Simulation summary

RuSi0.625Ge0.375 (space group P213), random alloy
functional: r2SCAN meta-GGA
formation energy: -0.50 eV/atom

pabstite (BaSnSi3O9), Si-on-Sn antisite
functional: DD-RSH-CAM
(+/0) defect level above the top of the valence band: 2.17 eV
(+/0) defect level below the bottom of the conduction band: 6.14 eV

SrHfAs<sub>2</sub>O<sub>8</sub> (space group C2/m), (001) slab, a half-occupied layer of Sr termination above O
functional: r2SCAN meta-GGA
empty surface state depth below E<sub>C</sub>: 0.29 eV
direction-averaged surface stress (tensile positive): -0.6 N/m

Rh<sub>6</sub>MgAs<sub>4</sub> (space group P-6m2), (10-10) slab, a half-occupied layer of Mg termination above 2 Rh and, on the other side, a half-occupied layer of Mg termination above Rh
functional: r2SCAN meta-GGA
average surface formation energy: 1.41 J m-2
average tensile surface stress (τ<sub>11</sub> + τ<sub>22</sub>)/2: 1.4 N/m

Al<sub>16</sub>Ir<sub>7</sub>Ti<sub>6</sub> (space group Fm-3m), (100) slab, a half-occupied layer of Al termination above 4 Al and Ti and, on the other side, a half-occupied layer of Al termination above Ti<sub>4</sub>Ir<sub>3</sub>
functional: r2SCAN meta-GGA
average surface formation energy: 2.17 J m-2
average tensile surface stress (τ<sub>11</sub> + τ<sub>22</sub>)/2: 2.0 N/m

ordered In<sub>0.75</sub>Al<sub>0.25</sub>Sb (space group P-43m), substitutional carbon impurity at the antimony site
functional: HSE06 hybrid DFT
(0/-) defect level above the top of the valence band: 0.03 eV
(0/-) defect level below the bottom of the conduction band: 0.81 eV

rock-salt AgF, (311) slab, a half-occupied layer of F termination above Ag
functional: r2SCAN meta-GGA
direction-averaged surface stress (tensile positive): 0.3 N/m

zinc-blende SiGe (space group F-43m), P on Ge's site next to interstitial O, an ordered alloy
functional: r2SCAN meta-GGA
(+/-) defect level above the top of the valence band: 0.70 eV

Ba<sub>3</sub>Si<sub>4</sub>P<sub>6</sub> (space group P2<sub>1</sub>/m), substitutional nitrogen impurity at the phosphorus site, site 4f at 0.29 0.0 0.18, in the growth that favours it most
functional: r2SCAN with HSE06 band edges
formation energy (charge 0, Fermi level at VBM): 1.23 eV

MoSi (space group P4/nmm), (110) slab, MoSi termination above MoSi
functional: r2SCAN meta-GGA
work function Φ: 4.50 eV

C14 Fe<sub>2</sub>Hf, (0001) slab, a half-occupied layer of Hf termination above 3 Fe
functional: r2SCAN meta-GGA
work function Φ: 3.41 eV

LiNdTi2O6 (space group Pmc21), (010) surface, ending in 2 O over O and Li, from the bulk band edges
functional: HSE06 hybrid DFT
remark: 4f levels left out
electron affinity: 3.08 eV